DFT results

the seventh transition state in the aqueous cleavage of the Si-N bond of Si(NH2)2-NH in the ring Si(NH2)2NH(SiH2NH)3 (a cluster model of silicon nitride) by water (helped by H3PO4), 3 further explicit waters, etchant at 1 mol/L, associative path; at this point: H transfer by B3LYP-D4/C-PCM → d(Si–N) for the bond to the leaving group 1.959 angstrom, imaginary-mode frequency ν<sub>i</sub> (magnitude) 946 1/cm